| Formula | Case | Theory | Remark | BDE(0 K) [eV] |
|---|---|---|---|---|
| the gas-phase dissociation [ZnF2]2 → ZnF2 + ZnF2 | - | B2GP-PLYP-D3(BJ)//ωB97X-D3(BJ) | not checked against measurements | 1.32 |
| the gas-phase dissociation NEt → H2CN + CH3 | parent molecule: ethylnitrene | B2GP-PLYP-D3(BJ)//ωB97X-D3(BJ) | not checked against measurements | 0.92 |
| gas-phase dissociation ZnEt(OEt) → Zn(OEt) + C2H5 | - | r2SCAN-D4//ωB97X-D3(BJ) | not checked against measurements | 2.72 |
| gas-phase dissociation n-C6H14 → CH3CHCH2CH2CH2CH3 + H | parent molecule: hexane | ωB97M-V//ωB97X-D3(BJ) | not checked against measurements | 4.15 |
| reaction YBr2(NH2)(g) → YBr(NH2)(g) + Br(g) | - | PBE0-D3(BJ)//ωB97X-D3(BJ) | not checked against measurements | 4.70 |
| gas-phase dissociation TiMe2 → TiMe + CH3 | - | CCSD(T)//ωB97X-D3(BJ) | not checked against measurements | 2.81 |
| gas-phase dissociation AlMe2Br → AlMeBr + CH3 | - | PBE0-D3(BJ)//ωB97X-D3(BJ) | not checked against measurements | 3.37 |
| the gas-phase dissociation SiHClI → SiClI + H | - | ωB97M-V//ωB97X-D3(BJ) | not checked against measurements | 1.93 |
| reaction NH2Br(g) → NHBr(g) + H(g) | - | PBE0-D3(BJ)//ωB97X-D3(BJ) | not checked against measurements | 3.80 |
| gas-phase dissociation In(iPr)3 → In(iPr)2 + iPr | - | r2SCAN-D4//ωB97X-D3(BJ) | not checked against measurements | 1.85 |
| gas-phase dissociation Ga(SiMe3)Cl2 → Ga(SiMe3)Cl + Cl | - | ωB97M-V//ωB97X-D3(BJ) | not checked against measurements | 4.33 |
| removal of SH from gaseous Sn(SH)3 to leave Sn(SH)2 | - | B2GP-PLYP-D3(BJ)//ωB97X-D3(BJ) | not checked against measurements | 1.19 |
| the gas-phase dissociation ZrMeF2 → ZrMeF + F | - | CCSD(T)//ωB97X-D3(BJ) | not checked against measurements; a ground state's spin is unsure | 7.03 |
| the gas-phase dissociation W(CO)2(N2) → W(CO)(N2) + CO | - | PBE0-D3(BJ)//ωB97X-D3(BJ) | not checked against measurements; a ground state's spin is unsure | 2.83 |
| removal of GeH3 from gaseous Si(GeH3)Cl3 to leave SiCl3 | - | r2SCAN-D4//ωB97X-D3(BJ) | not checked against measurements | 2.95 |
| reaction RhF3(g) → RhF2(g) + F(g) | - | ωB97M-V//ωB97X-D3(BJ) | not checked against measurements | 2.40 |